Computed values

At the DFT (LDA) level, tetragonal Sc2OsPd [#123] (lattice parameters set to Sc2OsNi values) shows an electronic density of states near the Fermi level (within about 0.2 eV) of 0.277 states/eV per atom.